{"compound": "Ca₂Ge", "space_group": "No. 225", "method": "r2SCAN", "elastic stiffness constant C11 [GPa]": 87.6, "elastic stiffness constant C12 [GPa]": 13.5, "elastic stiffness constant C44 [GPa]": 21.8}
{"compound": "HfYK₂S₄", "space_group": "No. 10", "method": "r2SCAN", "CIE L*": 44, "CIE 1976 a* coordinate": -3, "CIELAB b* (+ yellow, − blue)": -7, "chroma (C*ab)": 8}